Simulation summary

Formula  Symmetry  Case  Functional  Volume per atom [A^3/atom]
PtPd$_{3}$CuAl$_{3}$  P4mm  -3.6% biaxial strain in the (100) plane  DFT-r2SCAN  13.9